transition-state theory on ωB97M-V//r²SCAN+rVV10 with a CCSD(T) cluster correction predicts that the reaction O-SiH2(NEt2)* + H2O + H2O → O-SiH2(OH)* + HNEt2 + H2O (co-reactant's ligand exchange; following O-H* + SiH2(NEt2)2 → O-SiH2(NEt2)* + HNEt2; the grafted Si is bonded to one O of the surface) on alpha-cristobalite SiO₂ (101) surface, single silanol coverage 4.9 /nm² (A = 1.63 nm² per surface cell) (remark: r2SCAN+rVV10 missed its lab check on barriers; a higher saddle may lie on the way) has a log10 of the rate constant of crossing the barrier in s⁻¹ (from the adsorbed state, 100 °C) of -3.1, a log10 of the rate constant of crossing the barrier in s⁻¹ (from the adsorbed state, 200 °C) of -0.2, a log10 of the rate constant of crossing the barrier in s⁻¹ (from the adsorbed state, 300 °C) of 1.7 and a log10 of the rate constant of crossing the barrier in s⁻¹ (from the adsorbed state, 400 °C) of 3.1. transition-state theory on RPBE//r²SCAN+rVV10 gives the reaction Cl* + H* → HCl(g) (recombinative desorption) at the two atoms of one dimer (Ge-Cl and Ge-H) on otherwise H-covered Si(001)-2×1, with its top three layers of Ge (A = 2.36 nm² per surface cell) (remark: r2SCAN+rVV10 missed its lab check on barriers; the products lie above the transition state) a log10 of the rate constant of crossing the barrier in s⁻¹ (400 °C) of 2.1, a log10 of the rate constant of crossing the barrier in s⁻¹ (600 °C) of 4.6, a log10 of the rate constant of crossing the barrier in s⁻¹ (800 °C) of 6.2 and a log10 of the rate constant of crossing the barrier in s⁻¹ (1000 °C) of 7.3. transition-state theory on HSE06-D3(BJ)//r²SCAN+rVV10 with a ωB97M-V cluster correction predicts that the reaction Ge2H6(g) → GeH3* + GeH3* (dissociative adsorption) at two bonded surface atoms (bare Si and bare Si) on otherwise H-terminated Si(110) (A = 1.25 nm² per surface cell) (remark: r2SCAN+rVV10 missed its lab check on barriers) has a log10 of the rate constant of crossing the barrier in s⁻¹ (from the adsorbed state, 800 °C) of 10.0 and a log10 of the rate constant of crossing the barrier in s⁻¹ (from the adsorbed state, 1000 °C) of 10.5. transition-state theory on r²SCAN+rVV10 predicts that the ligand transfer O* + NbCl5 → O-NbCl4* + Cl*, which hands Cl to a top Hf atom (originally bonded to 6 O) on pristine monoclinic HfO₂(-111) (surface area of 1.31 nm² per cell) (remark: not checked against measurements; a higher saddle may lie on the way) has a log10 of the rate constant of crossing the barrier in s⁻¹ (from the adsorbed state, 150 °C) of 7.7, a log10 of the rate constant of crossing the barrier in s⁻¹ (from the adsorbed state, 250 °C) of 8.6 and a log10 of the rate constant of crossing the barrier in s⁻¹ (from the adsorbed state, 350 °C) of 9.2. transition-state theory on RPBE//r²SCAN+rVV10 predicts that the reaction H* + H* → H2(g) (recombinative desorption) at two neighbouring top atoms (Ga-H and Ga-H) on H-covered GaN(0001), strained by −3.0% in its plane (75% H coverage of the top-layer atoms, lateral cell area 0.99 nm²) (remark: r2SCAN+rVV10 missed its lab check on barriers) has a log10 of the rate constant of crossing the barrier in s⁻¹ (700 °C) of 2.0, a log10 of the rate constant of crossing the barrier in s⁻¹ (900 °C) of 4.2 and a log10 of the rate constant of crossing the barrier in s⁻¹ (1100 °C) of 5.7. transition-state theory on r²SCAN+rVV10 gives the etch step (*N)2(*NH)SiF + HF(g) + NH3(g) → (*N)(*NH)SiF2 + *NH + NH3(g) (HF breaking the Si-N back bond (to *N), with NH3 as the proton's relay) on β-Si3N4(0001) with 6.0 OH and 6.0 NH per nm² (1.50 nm² cell) (remark: this method missed its lab check on barriers; the products lie above the transition state; the surface is metastable, as it has a lower form) a log10 of the rate constant of crossing the barrier in s⁻¹ (from the adsorbed state, 25 °C) of -5.1, a log10 of the rate constant of crossing the barrier in s⁻¹ (from the adsorbed state, 250 °C) of 2.5 and a log10 of the rate constant of crossing the barrier in s⁻¹ (from the adsorbed state, 600 °C) of 6.5. transition-state theory on rev-vdW-DF2//r²SCAN+rVV10 gives the reaction Mg (adatom) + Ga (top layer) → Mg (top layer) + Ga (adatom) (an adatom's exchange into the top layer) on bare GaSb(110) surface (A = 1.58 nm² per surface cell) (remark: not checked against measurements) a log10 of the rate constant of crossing the barrier in s⁻¹ (400 °C) of 8.0, a log10 of the rate constant of crossing the barrier in s⁻¹ (550 °C) of 8.9 and a log10 of the rate constant of crossing the barrier in s⁻¹ (700 °C) of 9.5. transition-state theory on rev-vdW-DF2//r²SCAN+rVV10 gives the reaction CH3* + H* → CH2* + H2(g) (elimination from an adsorbed fragment; the group's H leaves with the other site's H, and its C atom bonds to that site) at an atom of a step's edge and a top atom bonded to it (Si-CH3 and C-H) on bilayer-stepped 4H-SiC(000-1), otherwise H-saturated (A = 2.62 nm² per surface cell) (remark: not checked against measurements) a log10 of the rate constant of crossing the barrier in s⁻¹ (1100 °C) of -0.6, a log10 of the rate constant of crossing the barrier in s⁻¹ (1350 °C) of 1.8 and a log10 of the rate constant of crossing the barrier in s⁻¹ (1600 °C) of 3.6. transition-state theory on HSE06-D3(BJ)//r²SCAN+rVV10 predicts that the reaction O-GaMe2* + N2O → O-GaMe(OMe)* + N2 (oxidant's insertion; following O-H* + GaMe3 → O-GaMe2* + CH4; the grafted Ga is bonded to one O and one OH of the surface) on hydroxylated β-Ga₂O₃(010) with 5.8 terminal and 5.8 bridging OH/nm² (A = 1.37 nm² per surface cell) (remark: not checked against measurements) has a log10 of the rate constant of crossing the barrier in s⁻¹ (from the adsorbed state, 300 °C) of -7.7 and a log10 of the rate constant of crossing the barrier in s⁻¹ (from the adsorbed state, 400 °C) of -4.6. transition-state theory on rev-vdW-DF2//r²SCAN+rVV10 predicts that the reaction SiH2Cl2(g) → SiHCl2* + H* (dissociative adsorption; SiHCl2 goes to the Si atom and H to the Ga atom) at the two atoms of one dimer (bare Si and bare Ga) on adsorbate-free Si(001)-(2×1) (A = 2.36 nm² per surface cell) (remark: r2SCAN+rVV10 missed its lab check on barriers) has a log10 of the rate constant of crossing the barrier in s⁻¹ (from the adsorbed state, 800 °C) of 8.7 and a log10 of the rate constant of crossing the barrier in s⁻¹ (from the adsorbed state, 1000 °C) of 9.2. transition-state theory on ωB97M-V//r²SCAN+rVV10 gives the reaction O-H* + AlCl3 → O-AlCl2* + HCl (first ligand exchange) on Ge(100)-(2×1), OH + H on every dimer, non-alternating (all OH on the same side of the dimer row) (A = 1.28 nm² per surface cell) (remark: r2SCAN+rVV10 missed its lab check on barriers; the products lie above the transition state) a log10 of the rate constant of crossing the barrier in s⁻¹ (from the adsorbed state, 100 °C) of 0.4, a log10 of the rate constant of crossing the barrier in s⁻¹ (from the adsorbed state, 200 °C) of 3.0, a log10 of the rate constant of crossing the barrier in s⁻¹ (from the adsorbed state, 300 °C) of 4.6 and a log10 of the rate constant of crossing the barrier in s⁻¹ (from the adsorbed state, 400 °C) of 5.8. transition-state theory on r²SCAN+rVV10 predicts that the reaction CH3* + H* → CH4(g) (recombinative desorption) at two bonded surface atoms (Ga-CH3 and N-H) on otherwise clean In₀.₂₅Ga₀.₇₅N(10-10) surface (A = 1.39 nm² per surface cell) (remark: this method missed its lab check on barriers; one random arrangement of the alloy) has a log10 of the rate constant of crossing the barrier in s⁻¹ (700 °C) of 1.4, a log10 of the rate constant of crossing the barrier in s⁻¹ (900 °C) of 3.4 and a log10 of the rate constant of crossing the barrier in s⁻¹ (1100 °C) of 4.8. transition-state theory on HSE06-D3(BJ)//r²SCAN+rVV10 predicts that the reaction O-In(NMe2)2* + H2O → O-In(NMe2)(OH)* + HNMe2 (co-reactant's ligand exchange; following O-H* + In(NMe2)3 → O-In(NMe2)2* + HNMe2; the grafted In is bonded to one O and one OH of the surface) on amorphous InGaZnO₄ with 6.9 OH groups per square nanometer (A = 1.16 nm² per surface cell) (remark: r2SCAN+rVV10 missed its lab check on barriers; a barrierless path may exist; one patch of a glass that a learned potential made; the products lie above the transition state) has a log10 of the rate constant of crossing the barrier in s⁻¹ (from the adsorbed state, 100 °C) of 9.5, a log10 of the rate constant of crossing the barrier in s⁻¹ (from the adsorbed state, 200 °C) of 10.2, a log10 of the rate constant of crossing the barrier in s⁻¹ (from the adsorbed state, 300 °C) of 10.6 and a log10 of the rate constant of crossing the barrier in s⁻¹ (from the adsorbed state, 400 °C) of 10.9. transition-state theory on rev-vdW-DF2//r²SCAN+rVV10 predicts that the reaction W(CO)5* → W(CO)4* + CO* (further dissociation; following W(CO)6 → W(CO)5* + CO*; the grafted W is bonded to four Mo of the surface) on bare Mo(110) (1.12 nm² cell) (remark: not checked against measurements; the products lie above the transition state) has a log10 of the rate constant of crossing the barrier in s⁻¹ (from an intermediate, 100 °C) of 7.0, a log10 of the rate constant of crossing the barrier in s⁻¹ (from an intermediate, 200 °C) of 8.4, a log10 of the rate constant of crossing the barrier in s⁻¹ (from an intermediate, 300 °C) of 9.2 and a log10 of the rate constant of crossing the barrier in s⁻¹ (from an intermediate, 400 °C) of 9.8.